Calculated properties

Ir self-diffusion along the Σ7 (321)[-111] symmetric tilt grain boundary in fcc Ir was studied in r²SCAN (remark: this method missed its lab check), where its formation energy of the Ir vacancy equals 1.47 eV and its formation energy of the Ir self-interstitial equals 2.45 eV.

cadmium grain boundary diffusion in fcc copper at the Σ9 (221)[11̄0] symmetric tilt GB was studied in RPBE (remark: the same calculation in r2SCAN missed its lab check), where its activation energy including any defect formation (along [1-10]) equals 0.70 eV and its activation energy including any defect formation (along [11-4]) equals 1.13 eV.

Tl on Si's site in diamond cubic Si in Fd-3m was studied in r²SCAN, where its distance from the Tl atom to its nearest neighbour, Si (charge 0) equals 2.48 Å, its displacement of the Tl atom from the lattice site (charge 0) equals 0.09 Å, its distance from the Tl atom to its nearest neighbour, Si (charge -1) equals 2.48 Å and its displacement of the Tl atom from the lattice site (charge -1) equals 0.04 Å.

The etch step SF6(g) → 3 F (each on 1 Rh) + SF3 (near the surface, with no covalent bond to it), where the SF3 is held as a cation (SF6 breaking its S-F bond) on (111)-oriented rhodium with a clean surface (0.99 nm² cell) was studied in transition-state theory on rev-vdW-DF2//r2SCAN+rVV10 (remark: not checked against measurements; its electronic state is in doubt; r2SCAN+rVV10's magnetism here may be an artefact), where its log10 of the rate of crossing the barrier in s⁻¹ (from the gas at 1 Torr, per free site, 25 °C) equals 3.1, its log10 of the rate of crossing the barrier in s⁻¹ (from the gas at 1 Torr, per free site, 250 °C) equals 3.6, its log10 of the rate of crossing the barrier in s⁻¹ (from the gas at 1 Torr, per free site, 600 °C) equals 4.2 and its log10 of the rate constant of crossing the barrier in s⁻¹ (from the adsorbed state, 25 °C) equals 10.7.

Within r2SCAN + transition-state theory with r2SCAN vibrations, the Si vacancy on Si-terminated C40 NbSi2(10-10) (top atoms shifted to the lowest form found in the cut's own cell) (remark: this method missed its lab check on pure metals' adatoms) is found to have a log10 of the defect's own diffusion coefficient in cm²/s at 300 °C (across [010]) of -21.6, a log10 of the surface mass-transport diffusivity δD in cm³/s at 100 °C (across [010], stoichiometric crystal) of -45.9, a log10 of the surface mass-transport diffusivity δD in cm³/s at 300 °C (across [010], stoichiometric crystal) of -32.9 and a log10 of the surface mass-transport diffusivity δD in cm³/s at 400 °C (across [010], stoichiometric crystal) of -29.3.

the gas-phase dissociation AlMe2(SiH3)⁺ → AlMe2⁺ + SiH3 was studied in ωB97M-V//ωB97X-D3(BJ) (remark: not checked against measurements), where its dissociation energy at 0 K equals 0.73 eV.

An O atom (bonded to 1 In and 2 Ga; 3.43 Å from the defect) at interstitial H (charge -1; as H on metal; nearest metals In at 1.7 Å, Ga at 2.7 Å, Zn at 3.0 Å, Zn at 3.3 Å and Ga at 3.5 Å) in a-InGaZnO₄ at a low density of 5.24 g/cm³ was studied in r²SCAN (remark: not checked against measurements; a learned potential made the glass; usually not the lowest form at this charge; without the cell's charged background, about 0.2 eV higher per unit of positive charge; with the core hole its sign may differ), where its initial-state O 1s binding-energy shift (relative to its element's mean in the defect-free film) equals 0.29 eV and its initial-state O 1s binding-energy shift (relative to the same atom without the defect) equals 0.13 eV.

A free-standing 1.71 nm diameter [100] nanowire of NiAl in Pm-3m (56 atoms per repeat, as Al28Ni28, 300 K, current along the wire) was studied in r²SCAN (remark: not checked against measurements), where its ballistic conductance (Fermi level shifted by -0.2 eV) equals 23.5 G₀, its ballistic conductance (Fermi level shifted by -0.1 eV) equals 23.7 G₀, its ballistic conductance (Fermi level shifted by +0.1 eV) equals 23.9 G₀ and its ballistic conductance (Fermi level shifted by +0.2 eV) equals 23.6 G₀.

Within scalar-relativistic ωB97M-V, an isolated pair of neutral O and Ba atoms (lowest electronic state found, classical scattering by the repulsive part of the potential, by centre-of-mass energy) (remark: not checked against measurements) is found to have a momentum-transfer cross section (at 100 eV) of 3.10 Å², a momentum-transfer cross section (at 300 eV) of 1.93 Å², a momentum-transfer cross section (at 1000 eV) of 0.937 Å² and a momentum-transfer cross section (at 3000 eV) of 0.430 Å².

Within r²SCAN, an O atom (bonded to 3 In and 1 Ga; 3.38 Å from the defect) at an O vacancy holding two H (charge 0; as two H on metals; the missing O was bonded to 3 In and 1 Zn; nearest metals In at 2.1 Å, In at 2.1 Å, In at 2.1 Å, In at 3.3 Å and In at 3.8 Å) in amorphous In-Ga-Zn oxide (In:Ga:Zn = 4:1:1) (remark: such values missed their lab check; a learned potential made the glass; includes a lasting rearrangement of the glass) is found to have a quadrupole coupling C_Q of ¹⁷O of -1.89 MHz and a field-gradient asymmetry η of 0.53.

The reaction nPrCOOH → C4H7O2* + H* (by O-H scission; nPrCOOH = butanoic acid) on bare Ru(0001) (1.01 nm² cell) was studied in RPBE//r2SCAN+rVV10 (remark: r2SCAN+rVV10 missed its lab check on barriers), where its activation barrier (from the adsorbed state) equals 0.56 eV and its transition-state energy (relative to the separated reactants) equals 0.50 eV.

Within PBEsol on r2SCAN geometries, Zn-site Fe at the (111) ISF in SeZn in F4̄3m (charge +1) (remark: not checked against measurements) is found to have a segregation energy (on the site nearest the fault plane, negative if bound, from the side of the polar fault on which the guest's energy is lower) of -0.002 eV.

The initial uptake of tricarbonyl(2,3-dimethylbutadiene)ruthenium with no inhibitor on bare C54-TiSi2(001) versus methylated amorphous SiO2 (a model of SiOCH), with 2.8 Si-CH3 and 1.4 OH per nm² (precursor at 10 Pa) was studied in transition-state theory on rev-vdW-DF2//r2SCAN+rVV10 (no better than guessing on published processes) (remark: this method missed its lab check on sticking probabilities; first steps on ideal surfaces, not a film's selectivity; one patch of a glass that a learned potential made; the slab has a lower form; the slab may have a lower form; this approach missed its lab check on selectivity; uptake on SiOCH may be too low; uptake on TiSi2(001) may be too high), where its log10 of the uptake rate on TiSi2(001) over that on SiOCH (150 °C) equals 14.3.

the fourth transition state in the aqueous cleavage of the Ge-Ge bond of Ge(SiH3)2(OH)-GeH3 (a cluster model of SiGe) by water (3 further explicit waters, in pure water, associative path; at this point: H transfer) was studied in ωB97M-V/SMD//B3LYP-D4, where its intrinsic atomic orbital charge on the central Ge equals 0.80 e and its intrinsic atomic orbital charge on the leaving Ge equals -0.20 e.

The reaction O-H* + HfCp(OMe)3 → O-Hf(C5H5)(OMe)2* + MeOH (HfCp(OMe)3 = (cyclopentadienyl)trimethoxohafnium) on methylated amorphous SiO₂ with 2.8 × 10¹⁴ Si-CH₃/cm² and 1.4 × 10¹⁴ OH/cm² (SiOCH model) (1.45 nm² cell) was studied in HSE06-D3(BJ)//r2SCAN+rVV10 (remark: r2SCAN+rVV10 missed its lab check on barriers; one patch of a glass that a learned potential made; the slab may have a lower form), where its activation barrier (from the adsorbed state) equals 0.30 eV and its transition-state energy (relative to the separated reactants) equals -0.84 eV.

SiH2(NHtBu)2 adsorbed on fluorinated β-Ga2O3(010), with 2.9 terminal F and 8.7 bridging F per nm² (coverage 0.49 per nm², reacted: split into SiC8H21N2F (with F from the surface, on Ga) and H (on Ga), 1 Si-H bond opened) was studied in rev-vdW-DF2//r2SCAN+rVV10 (remark: not checked against measurements; the surface is metastable, as it has a lower form; other products may be lower), where its reactive adsorption energy from the gas (negative if exothermic) equals -2.89 eV.